compound & case & functional & remark & harmonic wavenumber of the lowest mode in the band [cm⁻¹] & harmonic frequency ω of the band's highest-frequency mode [cm⁻¹] & harmonic IR band position for out-of-plane polarization [cm⁻¹] & harmonic wavenumber ν̃ probed by an in-plane electric field [cm⁻¹] \\
\hline
α-cristobalite SiO2(101) slab bearing 4.9 single silanols (≡Si-OH) per square nanometer of surface & band of the bend of OH bonded to Hf and Si (mixed with the Si-O stretch of OH bonded to Si; bend of OH bonded to Si; 2 modes per cell) at the reacting site before the step Hf-O-H* + Zr(NMe2)4 → Hf-O-Zr(NMe2)3* + HNMe2 (earlier: HfCl4 binds at O-H and loses Cl as HCl, then H2O replaces the grafted group's Cl with OH, releasing HCl (three times)), 1.6 nm² cell & r²SCAN+rVV10 & such values missed their lab check in r2SCAN+rVV10 & 996 & 1015 & 996 & 1005 \\